Compound	Case	Theory	Remark	Carbon 1s electron binding energy below the Fermi level after calibration against a single experimental peak [eV]
bare Mo(110)	C atom (bonded to H, 2 C and Mo; one of 6 alike) of intact adsorbed Mo(C6H6)2, coverage 0.89 per nm²	r2SCAN ΔSCF on r2SCAN+rVV10 geometries	its lab check passed, but had no case like this; partly dissociated, with a bond stretched by over 18%; at best metastable, as a reacted form is lower	284.61